Computed values

crystal & case & method & remark & standard-state Gibbs free energy change (25 °C) [kJ mol⁻¹] \\
\hline
aqueous conversion of [Hf(C4H3O6)(OH)3(H2O)]²⁻ (distorted octahedral, singlet, ligand bound by 1 alcohol O and 1 carboxyl O, protonated at alcohol O) to [Hf(C4H3O6)(OH)3]²⁻ (octahedral, singlet, ligand bound by 1 alcohol O and 2 carboxyl O, protonated at alcohol O) & balanced by liquid water; ligand, in any protonation state: L-tartrate & LC-ωPBE-D3(BJ)/SMD//B3LYP-D4 with no outer waters & not checked against measurements & -21.2 \\